formula, symmetry, system, method, remark, highest-frequency Γ mode without LO–TO splitting [cm-1]
Ba2CuAu, P63/mmc, -1.5% uniaxial strain along [1-100], CHGNet 0.3.0 (machine-learned potential), without LO-TO splitting, 121
monoclinic C2Cl4S2, P2_1/c, pressure: 3 GPa, PET-OMat-S+D3(BJ) (machine-learned potential), without LO-TO splitting, 830
triclinic ordered Si0.75Ge0.25TeI, P1, biaxially strained by -2.25% in the (010) plane, rVV10, without LO-TO splitting, 456
cubic tetranickel nitride, Pm-3m, "(001) in-plane biaxial strain of -2.4%, no out-of-plane cell relaxation", r2SCAN, without LO-TO splitting, 656
orthorhombic SnPbSeTe, Pmn2_1, -, LDA, without LO-TO splitting, 171
monoclinic CdAl2Te2Se2, C2, -, HSE06, without LO-TO splitting, 362
rhombohedral La2LuAlO6, R-3, -, PBEsol, without LO-TO splitting, 696
orthorhombic Al2Ga2P2BiSb, Pmm2, -, LDA, without LO-TO splitting, 397